According to ωB97M-V/SMD//B3LYP-D4, the NH3-aided aqueous reaction of water with the TiO2 model cluster Ti(OH)3-OTi(OH)3 that breaks the Ti–O bond (with 3 extra water molecules treated explicitly, 1 mol L⁻¹ etchant, via hydrolysis) (remark: this method missed its lab check; includes the metal's uptake of water; the metal may hold too few waters; forms with a further bridge, which can be much lower, were left out) has an electronic energy of the reactant complex relative to the separated reactants of -93.5 kJ/mol, an electronic energy of the transition state relative to the separated reactants (Ti-O breaks) of -57.1 kJ/mol and an electronic energy of the product complex relative to the separated reactants of -69.4 kJ/mol.